Ba2Al3InSe4Te4 (space group Pm) was studied in HSE (remark: doubtful: it includes the strain energy of another functional's geometry), where its formation energy referenced to the Cccm phases of BaAl$_{2}$Se$_{2}$Te$_{2}$ and BaIn$_{2}$Se$_{2}$Te$_{2}$ equals 5.347 meV per atom.